Simulation summary

[HSE06] beta-SiC, substitutional vanadium on the carbon site: distance between V and its nearest neighbor C in the 0 charge state = 2.16 Å, off-center distance of the V dopant, charge state 0 = 1.30 Å